First-principles data

A surface N atom (bonded to 5 Ta; 0.6 Å below the surface's top heavy atom; one of 12 alike) of distorted cubic TaN(100) without adsorbates was studied in r²SCAN+rVV10 (remark: the thin slab distorts; the surface is metastable, as it has a lower form), where its smallest bonded N–Ta distance equals 2.21 Å and its largest bond length d(N–Ta) equals 2.31 Å.